Simulation summary

BaNbVO6 (Pmc21), (110) surface / r2SCAN+rVV10 / IP 6.93 eV
Ni₅Be₄Si₄ (nickel beryllium silicide) (P4̄3m) / DFT (r2SCAN) / formation energy -0.34 eV atom⁻¹